Calculated properties

Task: estimate the DFT (PBEsol) result for clinopyroxene magnesium metagermanate.
Answer: mean nearest-neighbour (NN) distance of magnesium for a coordination number of 6 2.096 Å

Q: What does DFT (PBEsol) give for MgSiO₃ (magnesium metasilicate) [C2/m, #12]?
A: The mean nearest-neighbour (NN) distance of magnesium for a coordination number of 6 is 2.110 Å.